Calculated properties

With GGA-PBEsol, we obtain for C15 NdPt₂ a near-Fermi-level density of states (DOS, window half-width ≈ 0.4 eV) of 2.392 states/eV per atom, a spin polarization near the Fermi level of 77.99 % and a max. atomic spin moment ms of 3.294 μ_B.

With GGA-PBEsol, we obtain for substitutional Cr on the Fe site in MnFeIr₂Co₂Ga₂ [P4̄m2] (1 in 4) a near-Fermi-level density of states (DOS, window half-width ≈ 0.4 eV) of 0.551 states/eV per atom, a spin polarization near the Fermi level of 49.62 %, a total magnetic moment per cell of 34.27 μ_B and a max. atomic spin moment ms of 3.081 μ_B.

Calculations on the neutral Ir vacancy (5-fold site) in La₂Ir₃NiP₄ [P4̄m2] (40-atom cell) with r²SCAN yield a near-Fermi-level density of states (DOS, window half-width ≈ 0.4 eV) of 0.457 states/eV per atom.

Calculations on a neutral S vacancy (site 4 of 4) in TiSnS4 [P-3m1] (36-atom cell) with r²SCAN yield a total magnetic moment per cell of 2 μ_B and a max. atomic spin moment ms of 0.502 μ_B.

With HSE, we obtain for Y10In3Sn3 [P-62m] a near-Fermi-level density of states (DOS, window half-width ≈ 0.4 eV) of 0.519 states/eV per atom.

Calculations on a neutral Rh-on-Ti antisite in Mg3TiRh4 [R-3m] (32-atom cell, from the pure elements) with PET-OMAD-S (machine-learned potential) yield a defect formation enthalpy ΔHf of 3.0 eV.

With GLLB-SC, we obtain for the (112̄0) Ca₃STe₂ surface [P3̄m1] (6.4 Å film) a calculated Eg of 3.3 eV.

With DFT-LDA, we obtain for Ag₈Ga [I4/mmm] (remark: doubtful: it includes the strain energy of another functional's geometry) a formation enthalpy of 0.0 eV atom⁻¹.

With HSE, we obtain for neutral N at an interstitial site in CrNi₁₄Cu [P4/mmm] (32-atom cell) (remark: doubtful: the cells may be in different spin or electronic states, so their differences needn't come from the stated change) a total magnetic moment per cell of 28.87 μ_B and a max. atomic spin moment ms of 3.223 μ_B.

With MACE-MPA-0 (machine-learned potential), we obtain for Ti₃Se [Cmcm] a K0 of 139 GPa.

With r²SCAN+rVV10, we obtain for H substituting for O (1-fold site) in tetragonal PbTiO3 [P4mm] (1 in 18) (remark: doubtful) a total magnetic moment per cell of 0.333 μ_B and a max. atomic spin moment ms of 0.151 μ_B.

With r²SCAN, we obtain for Ta2NbMo2S10 [Cm] a near-Fermi-level density of states (DOS, window half-width ≈ 0.4 eV) of 0.380 states/eV per atom.

With TPSS, we obtain for MgCuP [P4/nmm] a formation enthalpy of -0.4 eV atom⁻¹.

Calculations on a 2D form of SnGeTe₃ [P3̄1m] (1 layer) with DFT-LDA yield a calculated Eg of 0.0 eV.

With GGA-PBEsol, we obtain for SrCu₂O₃ [Pmmn] a V/N of 13 Å3/atom.

Calculations on the (1 1 0) YbAu₂ surface [I4/mmm] (10.3 Å film) with SG4 (remark: 4f levels left out) yield a calculated Eg of 0.0 eV.